{"compound": "Ce2TeS2", "space_group": "P-3m1", "method": "r2SCAN+rVV10", "magnetic moment [μB per atom]": 0.00}
{"compound": "SrNi2Rh3", "space_group": "P6/mmm", "method": "r2SCAN", "unscreened plasma energy of the conduction electrons [eV]": 4.61, "minimum unscreened plasma energy over polarizations [eV]": 4.02, "ħω of the lowest plasmon [eV]": 9.54, "−Re(ε)/Im(ε) at a wavelength of 633 nm": 0.61, "absorptance averaged over the solar spectrum in the opaque limit [%]": 27, "T_vis of a 10 nm film [%]": 17}
{"compound": "NaCl-type neodymium(III) nitride", "method": "r2SCAN", "electron DOS effective mass [mₑ]": 0.37, "effective density of states at the conduction band edge at room temperature [cm^-3]": 5.6e+18, "effective mass (holes) [mₑ]": 0.43, "density of states effective mass of holes [mₑ]": 1.3, "effective valence band density of states (300 K) [cm^-3]": 3.6e+19, "energy spacing of the two uppermost valence bands [eV]": 0.00}
{"compound": "Ca3Pd4Sn4", "space_group": "I-43m", "method": "r2SCAN", "optical absorption per unit volume of a small spherical particle in water between 400 and 700 nm [μm²/μm³]": 23, "optical absorption per unit volume of a small spherical particle in water between 700 and 1350 nm [μm²/μm³]": 6.8}
{"compound": "Ba3Mg2Au4Zn2", "space_group": "P-3m1", "method": "r2SCAN", "spectral width of the hyperbolic regime [eV]": 0.00, "mean interband ε″ (800–2500 nm)": 33}
{"compound": "Mg2NbPt9", "space_group": "P4/mmm", "method": "r2SCAN", "n(Nb 4d) per atom summed over filled states": 4.1, "barycentre of the filled part of the Nb 4d band referenced to the Fermi energy [eV]": -3.81, "n(Pt 5d) per atom summed over filled states": 9.0, "barycentre of the filled part of the Pt 5d band referenced to the Fermi energy [eV]": -3.49}
{"compound": "Lu3CdN", "space_group": "Pm-3m", "method": "r2SCAN", "main component V_zz of the EFG tensor at Lu [×10²¹ V/m²]": -29.2, "EFG asymmetry (Lu)": 0.00, "magnitude of the Lu quadrupole coupling constant [MHz]": 2460, "Lu NQR frequency ν_NQR (highest line) [MHz]": 527, "main component V_zz of the EFG tensor at Cd [×10²¹ V/m²]": 0.00, "main component V_zz of the EFG tensor at N [×10²¹ V/m²]": 0.00}
{"compound": "LaIr5Si2", "space_group": "Immm", "method": "r2SCAN", "spectral width of the hyperbolic regime [eV]": 0.00, "mean interband ε″ (800–2500 nm)": 38}
{"compound": "SrPt3Ag2", "space_group": "P6/mmm", "method": "r2SCAN", "optical absorption per unit volume of a small spherical particle in water between 400 and 700 nm [μm²/μm³]": 18, "optical absorption per unit volume of a small spherical particle in water between 700 and 1350 nm [μm²/μm³]": 3.8}
{"compound": "C2H12N6O8S2Zn", "space_group": "I-42d", "method": "r2SCAN+rVV10", "formation enthalpy [eV per atom]": -0.83}
{"compound": "rhodium disulphide (RhS2)", "space_group": "Pnma", "method": "HSE06", "calculated minimum vertical gap between the valence and conduction bands [eV]": 1.36, "calculated band gap with SOC [eV]": 0.98}
{"compound": "Mg3In", "space_group": "P6_3/mmc", "method": "r2SCAN", "average partial charge on magnesium by Bader partitioning [e]": 1.16, "average partial charge on indium by Bader partitioning [e]": -3.47}
{"compound": "Mg2BiSe", "space_group": "R-3m", "method": "r2SCAN", "N(E_F) including spin-orbit coupling [per eV per atom]": 0.25}
{"compound": "MgNiAl3", "space_group": "Pnma", "method": "r2SCAN", "bulk modulus B [GPa]": 88}
{"compound": "Li4FeAsO6", "space_group": "C2", "method": "r2SCAN+U", "average partial charge on lithium by Bader partitioning [e]": 0.90, "average partial charge on iron by Bader partitioning [e]": 1.89, "average partial charge on arsenic by Bader partitioning [e]": 2.82, "average partial charge on oxygen by Bader partitioning [e]": -1.39}
{"compound": "V4CP2N", "space_group": "P-3m1", "method": "r2SCAN", "bulk modulus B [GPa]": 237}